Within PET-OMAD-S (machine-learned potential), MgLaNi (space group C2/m) (at 2 GPa) is found to have a volume per atom of 21.5 Å³/atom. CrSO6 (space group P4/mmm) was studied in r2SCAN meta-GGA, where its ΔH_f equals -0.61 eV/atom. W5Ta (space group P4/mmm) (+1% biaxial strain in the (001) plane) was studied in r2SCAN meta-GGA, where its DOS within ~0.2 eV of E_F equals 0.354 states/eV per atom, its strain energy equals 5.017 meV per atom and its average in-plane stress (σ_xx + σ_yy)/2 (tensile > 0) equals 4.953 GPa. Within SevenNet-l3i5 (machine-learned potential), Mg₂KBO₃F₂ (space group R32, rhombohedral) (remark: without LO-TO splitting) is found to have a highest-frequency Γ mode without LO–TO splitting of 1243 cm^-1. WMo2Te6 (space group P-6m2) was studied in vdW-DF3-opt1, where its volume per atom equals 26.2 Å³/atom. ZrPt2Se6 (space group P-31m) was studied in rev-vdW-DF2 (remark: doubtful), where its hole effective mass (harmonic mean over directions) equals 0.597 mₑ. Within r2SCAN-L, Fe3Pt2PdNi6 (space group Pmm2) (at 2.5 GPa) is found to have a DOS within ~0.4 eV of E_F of 0.816 states/eV per atom, a DOS spin polarization near E_F of -61.68 % and a largest single-site spin moment (m_max) of 3.086 Bohr magnetons. Tl₂ZnTa (space group P4/mmm, tetragonal) was studied in BEEF-vdW, where its ΔH_f equals 0.68 eV/atom. C₁₂H₈AgN₅O₃ (space group C2, monoclinic) (at 2 GPa) was studied in DFT-LDA, where its hole effective mass (harmonic mean over directions) equals 3.324 mₑ. anticotunnite lithium oxide was studied in r2SCAN-L (remark: doubtful), where its hole effective mass (harmonic mean over directions) equals 1.609 mₑ. WTiTa2O8 (space group Cm) (on the lattice of WTiV2O8) was studied in HSE06 hybrid DFT, where its calculated electronic band gap equals 0.00 eV. Within DFT (PBEsol), Rb₂GeBr₂I₂ (space group I4/mmm, tetragonal) is found to have a calculated direct band gap of 1.033 eV.